First-principles data

Within DD-RSH-CAM, the H interstitial (Hᵢ) in HfSnS₃ [Pnma, orthorhombic] is found to have a (+1/-1) defect level above the top of the valence band of 1.45 eV and a (+1/-1) defect level below the bottom of the conduction band of 0.37 eV.